Computed values

We ran WC on the Ti3Mo2 (0001) surface [R-3m] (18.3 Å film) and found that its density of states within about 0.2 eV of the Fermi energy is 1.252 states/eV per atom.